Simulation summary

LaSbS3 in Pnma / HSE06 / theoretical Eg (direct): 1.70 eV / theoretical band-gap energy (incl. SOC): 1.54 eV / theoretical direct band gap with SOC: 1.66 eV
EuY₃S₆ in P2₁/m / HSE06 / theoretical Eg (direct): 0.17 eV
CsTlHgBr4 in P21/m / HSE06 / theoretical Eg (direct): 3.53 eV / theoretical band-gap energy (incl. SOC): 3.33 eV / theoretical direct band gap with SOC: 3.45 eV
Bi₃In₄S₁₀ in P1̄ / HSE06 / theoretical Eg (direct): 1.94 eV / theoretical band-gap energy (incl. SOC): 1.29 eV / theoretical direct band gap with SOC: 1.59 eV